MgZn₂O₃ (space group Cmc2₁, no. 36), N-for-O substitution (N_O) (site 2 of 3), 16.7% N by HSE => theoretical gap between filled and empty levels 0.000 eV
IrCo3Si4 (space group R3), neutral Si vacancy (next to 6 Co, 1 Ir and 6 Si), 32-atom cell by GGA-PBEsol (remark: doubtful: the moment doesn't fit the electron count, so bands are partly filled on this k-mesh) => theoretical gap between filled and empty levels 0.000 eV
ordered W₀.₇₅Mo₀.₂₅S₂ (space group P6̄m2, no. 187), neutral vacant W site (Va_W) (site 2 of 2), 48-atom cell by GGA-PBE => theoretical gap between filled and empty levels 0.000 eV
ordered Ga₀.₂₅Al₀.₇₅N (space group P3m1, no. 156), C-for-N substitution (C_N) (site 4 of 4), under +3% of biaxial strain in the (0001) plane, 25% C by GGA-PBEsol => theoretical gap between filled and empty levels 0.000 eV
Ge3Si7 (space group R3m), neutral Ge vacancy (site 3 of 3), 30-atom cell by GGA-PBE => theoretical gap between filled and empty levels 0.000 eV
InAlPSb (space group R3m), neutral Al vacancy, 28-atom cell by LDA => theoretical gap between filled and empty levels 0.000 eV
W₂Mo₂S₇Te (space group P3m1, no. 156) by r²SCAN => theoretical gap between filled and empty levels 0.087 eV
ordered Mg₂Si₀.₅Ge₀.₅ (space group R3̄m, no. 166), neutral vacant Si site (Va_Si), under +1.6% of biaxial strain in the (0001) plane ({111} on the underlying cubic axes), 24-atom cell by GGA-PBE (remark: doubtful: the moment doesn't fit the electron count, so bands are partly filled on this k-mesh) => theoretical gap between filled and empty levels 0.000 eV
ordered W₀.₇₅Mo₀.₂₅Se₂ (space group Imm2, no. 44), In-for-W substitution (In_W) (site 2 of 2), 1 in 6 by HSEsol => theoretical gap between filled and empty levels 0.147 eV, largest spin moment on one atom 0.430 μB
Ca₂AuAs (space group Immm, no. 71), Na-for-Ca substitution (Na_Ca), under -3% of biaxial strain in the (110) plane (on the ordered crystal's own axes), 6.25% Na by GGA-PBE => theoretical gap between filled and empty levels 0.000 eV
Sb2Te3, Br substituting for Te (6-fold site) in a sheet, 16.7% Br by GGA-PBE => theoretical gap between filled and empty levels 0.000 eV
Ga₃AlN₂P₂ (space group P3m1, no. 156), neutral vacant Ga site (Va_Ga) (site 1 of 3), 32-atom cell by r²SCAN => theoretical gap between filled and empty levels 0.000 eV